Computed values

acetylacetone (Hacac) adsorbed on the Mo(110) surface, Hacac: acetylacetone (enol) | r2SCAN+rVV10//rev-vdW-DF2 (remark: the same calculation in rev-vdW-DF2 missed its lab check on binding energies) | harmonic free energy of adsorption at 10 Pa (200 °C): -1.46 eV | harmonic free energy of adsorption at 10 Pa (300 °C): -1.13 eV | harmonic free energy of adsorption at 10 Pa (400 °C): -0.82 eV